compound & symmetry & case & theory & remark & net magnetic moment of the simulation cell (spin only) [Bohr magnetons] & maximum spin magnetic moment on a single atom [Bohr magnetons] \\
\hline
wurtzite BAs & P63mc & Se substituting for As, under -2% of biaxial strain in the (0001) plane, 1 in 18 & PBEsol & doubtful & 0.246 & 0.010 \\